Simulation summary

We ran r2SCAN ΔSCF on r2SCAN+rVV10 geometries on a surface O atom (bonded to 2 Zr, and to Hf of the adsorbate; 0.4 Å below the adsorbate-free surface's top heavy atom) beside the adsorbed product of the step O-H* + O-Hf(NMe2)3* → (O)2Hf(NMe2)2* + HNMe2 (earlier: Hf(NMe2)4 binds at O-H and loses NMe2 as HNMe2) on hydroxylated monoclinic ZrO2(-111), with 4.5 bridging OH per nm² (coverage 0.75 per nm²) (remark: its lab check passed, but had no case like this; the product may have lower forms) and found that its core-level O 1s binding energy (from the vacuum level of the adsorbate-free surface, calibrated to one measured line) is 534.23 eV, its core-level O 1s binding-energy shift (relative to the substrate's own line) is -0.43 eV, its initial-state part of the O 1s shift (relative to the substrate's own line) is -0.52 eV and its final-state (screening) part of the O 1s shift (relative to the substrate's own line) is 0.09 eV.